## wurtzite zinc monoxide in P63mc, V_Zn, charge 0, spin 1, about Cs symmetry, nucleus: O with 3 Zn at 1.89 to 1.90 Å, 3.52 Å from the atom with the most spin
PBEsol on HSE06 geometries results
isotropic part of the ¹⁷O hyperfine tensor: -1.64 MHz
A_dip(¹⁷O) (A∥ = A_iso + 2A_dip): -2.64 MHz
¹⁷O quadrupole coupling constant: 3.88 MHz
∫(ρ↑ − ρ↓) dV over the atom's Voronoi cell: 0.062 electrons

## gas-phase reaction SiH3(OPh) → SiH3 + OPh
a collision-limit estimate on PBE0-D3(BJ) results
remark: not checked against measurements
log10 of the upper limit to the high-pressure-limit rate constant (s⁻¹) at 200 °C: -21.8
log10 of the upper limit to the high-pressure-limit rate constant (s⁻¹) at 300 °C: -14.7
log10 of the upper limit to the high-pressure-limit rate constant (s⁻¹) at 400 °C: -9.8

## amorphous In-Ga-Zn oxide (In:Ga:Zn = 5:1:6), 6 Ga atoms, defect-free, quenched sample 3
r2SCAN results
remark: such values missed their lab check; a learned potential made the glass
average magnitude of the ⁷¹Ga quadrupole coupling constant C_Q over all Ga atoms: 17.7 MHz
mean gallium-71 quadrupolar coupling magnitude C_Q for the 5 atoms with 4 oxygen nearest neighbours: 18.7 MHz

## lutetium monosilicide in Cmcm
r2SCAN results
remark: not checked against measurements
electron-phonon coupling parameter: 0.272
transport electron-phonon coupling constant λtr along a: 0.288
transport electron-phonon coupling constant λtr along b: 0.277
c-axis transport electron–phonon coupling constant: 0.329
logarithmically averaged phonon energy ħω_log: 19.6 meV

## HNEtMe adsorbed on β-Si3N4(0001) with 6.0 NH2 and 6.0 NH per nm², molecular adsorption, coverage 0.67 nm⁻²
RPBE-D3//r2SCAN+rVV10 results
remark: not checked against measurements
electronic adsorption energy ΔE_ads, exothermic negative: -0.48 eV

## HfF4(100) with one added HfF4 unit, ligand transfer F* + AlCl(CH3)2 → CH3* + AlFCl(CH3), which hands CH3 to the added Hf atom (originally bonded to 6 F), 1.52 nm² cell
transition-state theory on ωB97M-V//r2SCAN+rVV10 results
remark: r2SCAN+rVV10 missed its lab check on barriers; a higher saddle may lie on the way; the barrier may be largely the molecule's release from another site; the products lie above the transition state
log10 k_ads→TS (s⁻¹) at 150 °C, adsorbed state as reactant: -2.2
log10 k_ads→TS (s⁻¹) at 250 °C, adsorbed state as reactant: 0.4
log10 k_ads→TS (s⁻¹) at 350 °C, adsorbed state as reactant: 2.2

## cyclo[CCHCHCHCH] adsorbed on Ni/Si-terminated NiSi(111)
r2SCAN+rVV10//rev-vdW-DF2 results
remark: the same calculation in rev-vdW-DF2 missed its lab check
formation energy referenced to gas-phase CH4 and H2: 5.80 eV

## amorphous In-Ga-Zn oxide (In:Ga:Zn = 1:3:2), O atom (bonded to 3 In and 1 Zn at 1.92 to 2.25 Å), defect-free, quenched sample 5
r2SCAN with semicore states results
remark: such values missed their lab check; a learned potential made the glass
NQCC C_Q for ¹⁷O: 1.29 MHz

## bare W(110), Si atom (bonded to 2 N and 2 C) of intact adsorbed SiMe2(NMe2)2, coverage 0.88 per nm²
PBEsol ΔSCF on r2SCAN+rVV10 geometries results
remark: its lab check passed, but had no case like this; at best metastable, as a reacted form is lower; the hole is probably overscreened in this small cell
binding energy of the Si 2p3/2 photoemission line (zero at the Fermi level, calibrated using one measured line): 101.94 eV

## a-InGaZnO4 (cooling rate 270 K/ps), Ga atom (bonded to 5 O at 1.89 to 1.99 Å), defect-free quenched configuration #4
HSE06 on r2SCAN geometries results
remark: such values missed their lab check; a learned potential made the glass
nuclear quadrupole coupling constant C_Q of ⁷¹Ga: 15.0 MHz

## clean Ru(0001) surface, F atom (bonded to Si, and to Ru of the surface) of intact adsorbed SiMe3F, adsorbed at an areal density of 0.99/nm²
r2SCAN+rVV10 results
remark: at best metastable, as a reacted form is lower
F-Si bond distance: 1.65 angstrom
length of the F-Ru bond to the substrate: 2.36 angstrom
height z (z = 0 at the top heavy atom of the adsorbate-free surface): 2.4 angstrom

## α-cristobalite SiO2(101) with 4.9 Q3 silanols per nm², etch step (*NH)2(*O)SiF + CH3F(g) → (*NH)(*O)SiF2 + *NH(CH3) (CH3F breaking the Si-N back bond; NH in place of two of the site's O neighbours), cell area 1.63 nm²
HSE06-D3(BJ)//r2SCAN+rVV10 results
remark: not checked against measurements
adsorption energy of the reactant in the initial state, negative when bound: -0.47 eV
product energy with respect to the separated reactants: 0.20 eV
minimum ΔE_rxn over the sites sampled (separated reactants → product): -0.39 eV

## one Rh atom on substrate-free monolayer 1H-WS2 with one vacant W site, adsorbed state, 80-atom supercell of the sheet
r2SCAN+rVV10 results
top filled electronic level, measured from the vacuum level on the side where the atom sits: -5.26 eV
LUMO level, with the atom-side vacuum level as zero: -4.89 eV

## dinickel silicide in Pnma, Ni-rich by 0.2 at.%
RPBE + transition-state theory with r2SCAN vibrations results
remark: the same calculation in r2SCAN missed its lab check on diffusion in compounds; a lower path may exist
Arrhenius activation energy of the c-axis mass-transport diffusion coefficient of Ni (not the tracer coefficient) at 300 °C: 2.03 eV
base-10 logarithm of the net-transport diffusion coefficient of nickel along [001], as distinct from its tracer value, in cm²/s at 100 °C: -28.6
base-10 logarithm of the net-transport diffusion coefficient of nickel along [001], as distinct from its tracer value, in cm²/s at 300 °C: -19.0
base-10 logarithm of the net-transport diffusion coefficient of nickel along [001], as distinct from its tracer value, in cm²/s at 400 °C: -16.3

## cubic boron monoarsenide in F-43m, H_As, spin-1/2 defect with net charge -1, H in an off-center position
r2SCAN results
on-site spring constant k_min of hydrogen in the most compliant direction: 2.5 eV/Å²
middle eigenvalue of the on-site force-constant matrix of H: 2.8 eV/Å²
on-site force constant of H along the stiffest direction: 22.6 eV/Å²

## an isolated pair of neutral Mg and Os atoms, lowest electronic state found, spin-unrestricted
scalar-relativistic MP2 results
remark: unlike r2SCAN's
Nα − Nβ at R = 1.4 Å: 0.00

## Ga substituting for S in free-standing monolayer 2H-MoS2
r2SCAN+rVV10 results
remark: not checked against measurements
E_f (q = 0) vs. solid Ga and α-S: 3.45 eV

## clean TiN (100) facet, reaction EtSH → SEt* + H* (by S-H scission, with the H going to the surface's N; EtSH = ethanethiol), 1.16 nm² supercell, gas pressure 10 Pa
transition-state theory on optB88-vdW//r2SCAN+rVV10 results
remark: r2SCAN+rVV10 missed its lab check on sticking probabilities; the product can fall back, so it assumes a further step that takes 1 s; with estimated vibrations
log₁₀ of the net reaction rate per surface site (s⁻¹) at 150 °C, side reactions ignored: -3.9
log₁₀ of the net reaction rate per surface site (s⁻¹) at 250 °C, side reactions ignored: -5.6
log₁₀ of the net reaction rate per surface site (s⁻¹) at 350 °C, side reactions ignored: -6.7
log₁₀ of the net reaction rate per surface site (s⁻¹) at 450 °C, side reactions ignored: -7.5

## argutite (germanium(IV) oxide), F_O–V_O complex, charge +1, atom: O with 3 Ge at 1.78 to 1.88 Å, 3.9 Å from the defect
PBEsol ΔSCF on r2SCAN geometries results
remark: such values missed their lab check
O 1s core-level shift (CLS) referenced to the ideal bulk crystal: 0.76 eV

## gaseous Mo(NMe2)4, name: tetrakis(dimethylamido)molybdenum
B2GP-PLYP-D3(BJ)//ωB97X-D3(BJ) results
remark: not checked against measurements; the ion is at best metastable
EA_ad: -0.41 eV
VDE (anion): 0.25 eV

## Al in Fm-3m, in biaxial tension in (100), equal strains in the plane, free along its normal
RPBE results
remark: not checked against measurements
theoretical strength σth under biaxial loading (first maximum of true stress vs. strain): 5.94 GPa
engineering strain at the ideal biaxial strength: 8.7 %

## SiIOC(CH3)(CHC(CH3)(O))* → SiOC(CH3)(CHC(CH3)(O))* + I* on the Ru/Si-terminated (110) surface of CsCl-type RuSi
rev-vdW-DF2 results
d(Si–I) at the transition state for the bond being cleaved: 3.29 angstrom
magnitude of the imaginary vibrational wavenumber at the saddle point, slab kept rigid: 34 1/cm
q_Bader(ads) at the TS: -0.89 e
E_ZPE(TS) − E_ZPE(IS): -0.02 eV

## CuI(110), reaction Cu(py)* + I* → Cu vacancy + CuI(py)(g) (py = pyridine) at a top Cu atom (originally bonded to 3 I), cell area 1.52 nm²
HSE06-D3(BJ)//r2SCAN+rVV10 results
remark: not checked against measurements; includes a rearrangement of the surface; the vacancy's form may be peculiar to r2SCAN+rVV10
etch product desorption energy: 3.59 eV

## supported Bi_5 cluster on a single layer of WSe2, energetically best mounded or standing shape
r2SCAN+rVV10 results
min. d(Bi–Bi), intracluster: 2.97 angstrom
nearest-neighbor distance to a surface Se atom: 3.54 angstrom
Q_Bader of the cluster: 0.20 e
cluster net spin magnetic moment from Hirshfeld analysis: 0.8 μ_B
adhesion energy relative to the free cluster frozen in its supported geometry (positive = bound): 0.91 eV